Simulation summary

| Compound | Space group | System | Theory | Remark | Minimum site-exchange energy of two unlike atoms [eV] |
|---|---|---|---|---|---|
| CsDyHgTe3 | Cmcm, orthorhombic | - | r2SCAN+rVV10 | - | 1.74 |
| LaGeSe3 | P21/c, monoclinic | - | r2SCAN+rVV10 | - | 2.93 |
| YNiPb | Pnma | - | r2SCAN | another defect is cheaper | 1.82 |
| LiBaN | Pnma, orthorhombic | - | r2SCAN | - | 1.42 |
| TiFePt2 | I4/mmm, tetragonal | - | r2SCAN | - | 0.86 |
| FeCo4Ga | C2/m, monoclinic | - | r2SCAN | - | 0.01 |
| Cs2PbO2 | P-1, triclinic | - | r2SCAN+rVV10 | - | 0.96 |
| Fe2Co5Ni5 | C2/m | - | r2SCAN | - | -0.04 |
| Na2CdSnS4 | Pmn21, orthorhombic | - | HSE06 | - | 0.46 |
| Ba2CdTe3 | Pnma, orthorhombic | - | r2SCAN | - | 2.51 |
| thallium bismuth telluride | R-3m, rhombohedral | - | r2SCAN | - | 1.18 |
| Mg2CdTe3 | Cc, monoclinic | - | r2SCAN | - | 0.00 |
| KGe3As3 | Pnma, orthorhombic | - | r2SCAN+rVV10 | - | 0.30 |
| A15 W3Si | Pm-3n, cubic | - | r2SCAN | - | 2.05 |
| Sr2Pd2Bi3 | C2/m, monoclinic | elements: metals | r2SCAN+rVV10 | - | 0.59 |
| PtTe2 | P-3m1 | - | r2SCAN+rVV10 | - | 2.44 |
| PtGa | P213, cubic | - | r2SCAN | - | 2.32 |
| Mn4Fe3Al | Cm | elements: metals | r2SCAN | - | -0.09 |
| SrMg2Bi2 | P-3m1 | - | HSE06 | - | 2.10 |
| Dy2Nb3Si4 | P21/c, monoclinic | - | r2SCAN | - | 1.72 |
| PdCdSb | F-43m, cubic | - | r2SCAN | - | 0.51 |
| CdInSbTe | R3m, rhombohedral | - | r2SCAN+rVV10 | - | 0.44 |
| Ag2ZnSiS4 | Pc | - | r2SCAN | - | 0.52 |
| Ca3PtN | Pnma, orthorhombic | - | r2SCAN | - | 3.11 |